{"compound": "wet chemical oxidation of the Si-Ge bond in SiGe (cluster model Si(GeH₃)(OH)₂-GeH₃) by aqueous H₂O₂", "system": "reactants plus 4 explicit H2O, etchant conc. 1 M, multistep oxidative route", "method": "ωB97M-V/SMD//B3LYP-D4", "remark": "this method missed its lab check", "Eel(reactant complex) − Eel(separated reactants) [kJ/mol]": -46.3, "electronic energy of the first transition structure (Si–O formation accompanied by H transfer) measured from the reactants at infinite separation [kJ/mol]": 7.2, "electronic energy of INT (adduct) relative to infinitely separated reactants [kJ/mol]": 0.1, "electronic energy of the second transition state relative to the separated reactants (Ge-O forms, Si-Ge breaks, O-O breaks and 2 H transfers) [kJ/mol]": 24.5, "relative electronic energy of the product complex (separated reactants set to zero) [kJ/mol]": -522.9}
{"compound": "magnesium-doped wurtzite ZnS (33.3% of cation sites)", "system": "zero external stress, single Zn₃₂Mg₁₆S₄₈ SQS cell, concerted ferroelectric switching via layered hexagonal geometry", "method": "LDA", "remark": "the same calculation in r2SCAN+rVV10 missed its lab check; real films switch at far lower fields", "forward intrinsic coercive field (maximum-slope estimate from the switching path) [MV/cm]": 31.6, "intrinsic Ec from the steepest slope of the path (backward) [MV/cm]": 31.6}
{"compound": "ditantalum nitride (Ta₂N)", "space_group": "P3̄1m", "system": "Be impurity, Δμi ≤ 0 and vacancy E_f ≥ 0 as the only bounds on the rich limits, no limits from other compounds", "method": "r²SCAN", "remark": "not checked against measurements", "equilibrium activation energy for diffusion by the interstitial mechanism, relative to its most stable site (Ta-rich limit) [eV]": 3.84, "equilibrium activation energy for diffusion by the interstitial mechanism, relative to its most stable site (N-rich limit) [eV]": 3.87}
{"compound": "[Cr(SO₄)(OH)(H₂O)₄] species in an aqueous medium", "system": "octahedral, quartet, ligand bound by 1 sulfuryl O; ligand, in any protonation state: sulfate", "method": "ωB97M-V/SMD//B3LYP-D4 with no outer waters", "Wiberg bond index between Cr and the ligand's sulphuryl O": 0.45, "Wiberg bond order of the Cr–hydroxide bond": 0.67, "minimum chromium–water Wiberg bond index": 0.27, "highest Wiberg bond index (WBI) between Cr and a coordinated water molecule": 0.34}
{"compound": "vapor-phase ligand metathesis of ZrF₄ with SiH₂Cl₂ giving ZrHF₃ and SiHCl₂F", "method": "ωB97M-V//ωB97X-D3(BJ)", "remark": "not checked against measurements", "enthalpy change at 298 K from the separated reactants to the singlet activated complex of step 1 of 2 [kJ/mol]": 65.8}
{"compound": "amorphous In-Ga-Zn oxide (In:Ga:Zn = 3:2:1)", "system": "In atom (neighbours O at 2.13, 2.17, 2.17 and 2.22 Å; H at 1.79 Å; nearest metal In at 3.25 Å; 1.79 Å from the defect) at an O vacancy holding one H (charge -1; as H on metal; the missing O was bonded to 2 In, 1 Ga and 1 Zn; nearest metals Ga at 2.1 Å, In at 2.1 Å, Zn at 2.5 Å, In at 2.5 Å and In at 3.6 Å)", "method": "r²SCAN", "remark": "such values missed their lab check, which had only other elements; a learned potential made the glass; metals trap two of the electrons, and in HSE06 such forms are almost never as stable as charge +1; includes a lasting rearrangement of the glass", "C_Q (e²qQ/h) of ¹¹⁵In [MHz]": 368, "asymmetry parameter η of the electric field gradient tensor": 0.62}
{"compound": "otherwise hydrogen-terminated Ge(001) 2x1 surface", "system": "reaction SiH2CH3* + H* → SiH2* + CH4(g) (elimination from an adsorbed fragment; the group's CH3 leaves with the other site's H) at neighbouring atoms of two dimers in one row (Ge-SiH2CH3 and Ge-H), in-plane supercell area 2.56 nm²", "method": "r²SCAN+rVV10", "ZPE correction to the barrier [eV]": -0.07}
{"compound": "bare (0001) β-Si₃N₄", "system": "C atom (in C2H5; bonded to 3 H and C; one of 2 alike) of reacted GaEt3 (split into C2H5Ga (on N) and 2 × C2H5 (on Si)), θ = 0.67 nm⁻²", "method": "r²SCAN ΔSCF on r²SCAN+rVV10 geometries", "remark": "not checked against measurements; the surface is metastable, as it has a lower form; other products may be lower", "ΔBE(C 1s) vs. C bonded to 3 H and C in GaEt3(g) [eV]": -0.19, "initial-state part of the C 1s shift (relative to C bonded to 3 H and C in gaseous GaEt3) [eV]": 0.92, "final-state (screening) part of the C 1s shift relative to C bonded to 3 H and C in gaseous GaEt3 [eV]": -1.11}
{"compound": "phosphosilicate glass with one P to eight Si (modelled as Si32P4O74)", "system": "reaction P-O + CH3OH → P-OCH3 + H-O of one molecule with one P-O bond, at one 1.56 Å bond picked as typical, with the attacked P bonded to 4 O, and the leaving O to 1 P and 1 Si at an angle of 124° to the bond, in the product", "method": "r²SCAN+rVV10", "remark": "the glass is a bond-switching model; the search may have missed a lower form", "leaving-group distance d(P–O_lg) at the attacked P [Å]": 2.65, "d(P–O) between the attacked atom and the O from the molecule [Å]": 1.55, "separation of the migrating hydrogen from the molecule-derived oxygen [Å]": 2.72, "O(leaving)–H(transferred) distance [Å]": 1.00}
{"compound": "In-Ga-Zn oxide (amorphous, 1:2:1 metal atomic ratio)", "system": "Ga atom (bonded to 4 O; 3.85 Å from the defect) at an O vacancy with two H 2.2 and 4.7 Å away (charge +2; as one H on metal and a hydroxyl; the missing O was bonded to 2 In, 1 Ga and 1 Zn; the metals nearest to the vacant site are Zn at 2.0 Å, Ga at 2.1 Å, In at 2.5 Å, In at 2.9 Å and Ga at 3.2 Å)", "method": "r²SCAN", "remark": "not checked against measurements; a learned potential made the glass; without the cell's charged background, about 0.2 eV higher per unit of positive charge; with the core hole its sign may differ", "initial-state Ga 1s binding energy relative to the average for gallium in the defect-free film [eV]": -0.13, "initial-state ΔBE(Ga 1s) vs. the same atom without the defect [eV]": -0.12}
{"compound": "Cl-covered monoclinic HfO₂(1̄11), 9.2 Cl atoms/nm²", "system": "ligand transfer Cl* + Ga(CH3)3 → CH3* + GaCl(CH3)2, which hands CH3 to a top Hf atom (originally bonded to 4 O and 3 Cl), 1.31 nm² slab cell", "method": "rev-vdW-DF2//r²SCAN+rVV10", "remark": "r2SCAN+rVV10 missed its lab check on barriers; a lower path may exist; includes the strain of a crowded layer; the saddle may be that of another motion", "Ea from the adsorbed state [eV]": 1.41, "TS energy relative to separated reactants [eV]": 0.99, "max_(i<j) (Ej − Ei) along the reaction path, including desorption [eV]": 1.41}
{"compound": "freestanding (101)-oriented tetragonal Hf₀.₅Zr₀.₅O₂ (P42/nmc) thin film with a thickness of 6 cation layers", "system": "indexed on a 3.6 × 3.6 × 5.2 Å cell, Hf and Zr in alternate planes, with 2 H2O taken up on each face, doped with 2 La for Hf and 1 O vacancy per 45 Å² cell, dopants in the middle layers", "method": "PBEsol on r²SCAN+rVV10 geometries", "remark": "not checked against measurements; the doped film is only metastable", "solution energy (hexagonal La₂O₃ consumed, monoclinic HfO₂ formed) [eV per La]": -0.116}
{"compound": "In-Ga-Zn oxide (amorphous, 2:1:3 metal atomic ratio)", "system": "O atom (bonded to 1 In and 2 Zn; 2.81 Å from the defect) at interstitial H (charge -1; as a hydroxyl; nearest metals Zn at 2.2 Å, In at 2.4 Å, In at 2.6 Å, Zn at 2.7 Å and Zn at 2.8 Å)", "method": "r²SCAN", "remark": "not checked against measurements; a learned potential made the glass; it may ionize in a larger cell; metals trap two of the electrons, and in HSE06 such forms are almost never as stable as charge +1; without the cell's charged background, about 0.2 eV higher per unit of positive charge; with the core hole its sign may differ", "initial-state O 1s binding energy relative to the average for oxygen in the defect-free film [eV]": -0.60, "initial-state ΔBE(O 1s) vs. the same atom without the defect [eV]": -0.27}
{"compound": "gaseous AlH3(PMe3)", "system": "name: trihydrido(trimethylphosphine)aluminium", "method": "G0W0@ωB97X-D3(BJ)//ωB97X-D3(BJ)", "binding energy of occupied level 1, counted from the highest, with levels of like energy grouped [eV]": 10.0}
{"compound": "dissociation of adsorbed SiH₂Cl₂ into SiHCl₂* and H* on Si-terminated TaSi₂(101̄2) bearing 7.9 CH₃O per nm²", "system": "slab cell with a surface area of 1.53 nm²", "method": "optB88-vdW//rev-vdW-DF2", "remark": "the same calculation in rev-vdW-DF2 missed its lab check on clean surfaces' barriers; the layer has a lower arrangement that the search missed; the surface itself rearranges; counts from the reactant's rearranged layer; the top may be too high, as its layer is in a higher form than the reactant's; the search may have missed a lower arrangement of the layer; may include a further rebuilding of the surface; the barrier may be too low, as DFT didn't follow the whole path; it binds differently on the clean surface", "coverage-induced shift of the transition-state energy from its clean-surface value, both relative to the gas phase [eV]": 0.98}
{"compound": "VSi2", "space_group": "P6222", "system": "O trapped at a vacancy of Si", "method": "r²SCAN+rVV10 on rescaled r²SCAN geometries", "remark": "not checked against measurements", "common logarithm of the vacancy content per matrix atom that puts half of the O in O–vacancy complexes at 100 °C": -28.0, "common logarithm of the vacancy content per matrix atom that puts half of the O in O–vacancy complexes at 400 °C": -15.6, "common logarithm of the vacancy content per matrix atom that puts half of the O in O–vacancy complexes at 800 °C": -9.8}